Calculated properties

When polar orthorhombic (Pca21) HfO2 with Er on 6.25% of the cation sites and compensating vacancies on 1.56% of the O sites ((111) film at 0% biaxial strain, one quasi-random Hf30Er2O63 cell) is calculated with r2SCAN+rVV10, the mean Bader charge of Er is 2.20 e, the mean Bader charge of Hf is 2.73 e and the mean Bader charge of O is -1.37 e.